First-principles data

Task: estimate the G0W0+BSE result for C₂H₁₈CdN₂O₁₂S₂ [#2] (under 1 GPa).
Answer: binding energy of the lowest direct exciton 1.467 eV and refractive index at 589 nm with excitons 1.579

Task: estimate the r2SCAN meta-GGA result for Cd₆STeSe₄ [#12].
Answer: density 6.784 g/cm³, mean distance to the nearest neighbour 2.780 Å, lattice constant a 7.017 Å, lattice constant b 12.15 Å, lattice constant c 6.997 Å and β of the conventional cell 109.3 °

Task: estimate the HSE06+D3 result for C₁₀H₆Ga₂F₄N₄ [#12].
Answer: lattice constant a 11.05 Å, lattice constant b 9.582 Å, lattice constant c 6.084 Å, density 2.068 g/cm³, mean distance to the nearest neighbour 1.308 Å and β of the conventional cell 97.66 °

Task: estimate the r2SCAN meta-GGA result for GeMgSe2 [Cmc21] (remark: doubtful: it relaxed to a cell whose proportions differ from the given one's by over 8%).
Answer: mean electron mass 0.32 m_e

Q: What does DFT (PBEsol) give for K₂BaIrO₄ [#119] (biaxially strained by +1% in the (001) plane)?
A: The largest spin moment on one atom is 1.109 μB and the mean in-plane stress, positive in tension is 1.787 GPa.

Task: estimate the HSE06 hybrid DFT result for Co₃Ni₂ [#123] (remark: doubtful: it includes the strain energy of another functional's geometry).
Answer: energy of formation -0.08 eV/atom

Q: What does MACE-MPA-0 (machine-learned potential) give for PbMgSn₂S₄ [#65]?
A: The shear modulus (Hill average) is 22.72 GPa, the Young's modulus (Hill average) is 60.19 GPa, the Poisson's ratio (Hill average) is 0.324, the longitudinal speed of sound in a polycrystal is 4.082 km/s, the transverse speed of sound in a polycrystal is 2.082 km/s and the elastic Debye temperature is 242.0 K.

Task: estimate the r2SCAN meta-GGA result for W₂Ru₃Ni [#8] (biaxially strained by -1.2% in the (100) plane).
Answer: lattice constant a 9.039 Å, lattice constant b 2.689 Å, lattice constant c 7.466 Å, density 14.62 g/cm³, mean distance to the nearest neighbour 2.623 Å and shortest distance from Ni to its first shell of neighbours 2.603 Å

Q: What does r2SCAN meta-GGA give for NiAgCu₁₂Ge₂ [#44] (biaxially strained by -2.4% in the (001) plane)?
A: The volume is 11.9 Å³/atom.

Q: What does DFT (PBEsol) give for Ba₂WO₅ [#62] (+2.25% shear, axes [001] and [100])?
A: The mean electron mass is 1.17 m_e.

Q: What does r2SCAN meta-GGA give for MnCo₇ [#225]?
A: The density of states within about 0.2 eV of the Fermi level is 0.627 states/eV per atom, the spin polarisation near the Fermi level is -58.29 % and the largest spin moment on one atom is 3.397 μB.

Q: What does DFT (PBEsol) give for KAlSTe [#24]?
A: The density is 3.100 g/cm³, the mean distance to the nearest neighbour is 2.596 Å, the lattice constant a is 6.944 Å, the lattice constant b is 7.443 Å, the lattice constant c is 9.360 Å and the mean distance from the K site to its 4 nearest neighbours is 3.291 Å.